When Fe3Ni (space group P2/m) (uniaxially strained by +2% along [100], zero transverse strain) is calculated with PBEsol+SOC, the net spin moment is 2.1 μB per atom.
We ran PET-OMat-S (machine-learned potential) on B20 PtAl (space group P213) and found that its Hill-averaged shear modulus GH is 73.90 GPa, its aggregate Young's modulus Y (VRH) is 195.4 GPa, its second-order elastic constant C11 is 286.5 GPa, its second-order elastic constant C12 is 131.3 GPa, its second-order elastic constant C44 is 71.52 GPa and its isotropic Poisson ratio (VRH) is 0.322.
We ran HSE on LiMgPtSb (space group F-43m) and found that its average DOS within approximately ±0.2 eV of the Fermi level is 0.077 states/eV per atom, its Hill-averaged shear modulus GH is 33.86 GPa, its aggregate Young's modulus Y (VRH) is 90.68 GPa, its second-order elastic constant C11 is 112.8 GPa, its second-order elastic constant C12 is 84.60 GPa and its second-order elastic constant C44 is 59.97 GPa.
We ran HSE12 on NpNi2Ge2 (space group P4/mmm) (+1.5% [001] uniaxial strain) and found that its net spin moment is 0.0 μB per atom.
We ran HSE on Cd5NiO6 (space group P31m) (remark: doubtful: the run may have ended in a false, metastable or unconverged electronic or spin state) and found that its net spin moment is 0.2 μB per atom.
When Sc4RuCo2Zn (space group R-3m) is calculated with GGA-PBEsol, the second-order elastic constant C33 is 198.9 GPa, the second-order elastic constant C44 is 51.43 GPa, the isotropic Poisson ratio (VRH) is 0.318, the polycrystalline longitudinal elastic wave velocity vl is 5.549 km/s, the shear sound speed (polycrystalline) is 2.864 km/s and the Debye temperature (elastic) is 381.5 K.
When Sn5HgSe6 (space group C2/m) is calculated with MACE-MPA-0 (machine-learned potential), the Hill-averaged shear modulus GH is 13.93 GPa, the aggregate Young's modulus Y (VRH) is 37.93 GPa, the isotropic Poisson ratio (VRH) is 0.361, the polycrystalline longitudinal elastic wave velocity vl is 3.141 km/s, the shear sound speed (polycrystalline) is 1.464 km/s and the Debye temperature (elastic) is 163.6 K.
When ScGa2AlN4 (space group Pm) is calculated with r²SCAN, the mean atomic volume is 12 A^3/atom.
When Ca2Ni3 (space group P-3m1) is calculated with SevenNet-l3i5 (machine-learned potential), the ΔEf is -0.1 eV atom⁻¹.
When Ga4Y3N7 (space group R3m) is calculated with HSE, the calculated bandgap energy is 2.3 eV.
We ran GGA-PBEsol on NbCo3Al2 (space group P4/mmm) and found that its reflectivity R(λ = 589 nm) is 56.90 %, its RI at 589 nm is 3.253, its extinction coefficient at 589 nm is 3.478, its RI at 193 nm is 1.624 and its extinction coefficient at 193 nm is 2.298.
When BaCaSn2O6 (space group P4/mmm) is calculated with PBEsol+D3, the ΔEf is -2.3 eV atom⁻¹.